Calculated properties

formula	system	theory	remark	ionization potential [eV]
ordered In$_{0.5}$Ga$_{0.5}$S	nanosheet	PBEsol	doubtful	6.6